Simulation summary

- oxygen-vacancy–hydrogen complex near the interface of an amorphous HfO2 film on amorphous SiO2, 5.5 Å into the a-SiO2 from interface 1: HSE06 (remark: one site in one model; shallow levels aren't counted; the passivant doesn't stay bonded at the defect; its depth differs with its charge) lowest-formation-energy charge state with the Fermi level at the valence band edge of amorphous HfO2 3 e, stable charge state at the CBM of amorphous HfO2 -1 e